- substitutional B on the Si site with added H near the SiO2/Si(001) interface, 0.6 Å into the Si from interface 1: r²SCAN (remark: one site in one model; shallow levels aren't counted) stable charge state throughout the Si band gap 0.00 e